Q: What does DFT-PBEsol give for MgNiO2 [I41/amd] (-1% isotropic strain within the (001) plane) (remark: not the ground state)?
A: The lowest optical phonon at the zone centre (negative if imaginary) is 188.3 cm⁻¹.